Computed values

Calculations on Ir6Sc5Y (Cmmm, no. 65) with r²SCAN yield a minimum Sc–Ir interatomic distance of 2.76 Å and a minimum Y–Ir interatomic distance of 2.86 Å.

With r²SCAN, we obtain for Pd2CuO5 (C2/c, no. 15) a mean atomic volume of 10.7 A^3/atom.

With r²SCAN, we obtain for calcium monosilicide (Cmcm, no. 63) an Im ε_inter at ħω = 0.5 eV of 14, an Im ε_inter at ħω = 0.75 eV of 11, an Im ε_inter at ħω = 1 eV of 7.4, an Im ε_inter at ħω = 1.25 eV of 4.9, an Im ε_inter at ħω = 1.5 eV of 5.0 and an Im ε_inter at ħω = 2 eV of 9.5.

With r²SCAN, we obtain for Ta2V3Ga (R-3m) a bare conduction-electron plasma energy E_p of 3.78 eV, a minimum unscreened ħω_p over polarizations of 3.70 eV, a lowest plasmon energy of 20.12 eV, a negative of the ratio of the real to the imaginary part of the permittivity at 633 nm of 0.01, a solar absorptance at zero transmittance of 38 % and a luminous transmittance T_lum for a 10 nm thin film of 18 %.

Calculations on C14H18I2N2P2 (P21, no. 4) with r²SCAN+rVV10 shifted to the HSE06 gap yield a refractive index n (λ → ∞) of 2.04, an electronic dielectric constant of 4.14, a RI at 589 nm of 2.24, an optical anisotropy Δn in the long-wavelength limit of 0.324, a refractive-index anisotropy at 589 nm of 0.533 and an Abbe number V_d of 4.1.

Calculations on AlRhNiHf (F-43m, no. 216) with r²SCAN yield a volume-normalised absorption cross-section of a small spherical particle in water over 400–700 nm of 13 μm²/μm³ and a volume-normalised absorption cross-section of a small spherical particle in water over 700–1350 nm of 7.8 μm²/μm³.

With r²SCAN+U, we obtain for Na4LiCo3O8 (C2/m) an electron effective mass along [010] of 1.1 mₑ, an effective electron mass at 4° to the c direction of 2.4 mₑ and a conduction-band effective mass 4° off the bc-plane normal of 9.2 mₑ.

With r²SCAN, we obtain for InLiF4 (Pbcn, no. 60) a Bader volume averaged over Li sites of 2.8 Å3, a Bader volume averaged over In sites of 11.2 Å3 and a Bader volume averaged over F sites of 13.8 Å3.

Calculations on SnAu3Sr2Ge4 (P-4m2, no. 115) with r²SCAN yield a Bader volume averaged over Sr sites of 19.4 Å3, a Bader volume averaged over Au sites of 26.4 Å3, a Bader volume averaged over Sn sites of 24.5 Å3 and a Bader volume averaged over Ge sites of 20.6 Å3.

Calculations on C13H11N7O3 (P2/c) with r²SCAN+rVV10 yield an effective mass of electrons of 8.90 mₑ.

With r²SCAN+rVV10, we obtain for C12H12HgN6O8 (P-1, no. 2) a Bader volume averaged over Hg sites of 19.7 Å3, a Bader volume averaged over C sites of 9.5 Å3, a Bader volume averaged over O sites of 15.4 Å3, a Bader volume averaged over N sites of 11.3 Å3 and a Bader volume averaged over H sites of 4.6 Å3.

Calculations on NpPb3Li2S6 (C2/m, no. 12) with HSE06 yield a calculated bandgap of 1.99 eV.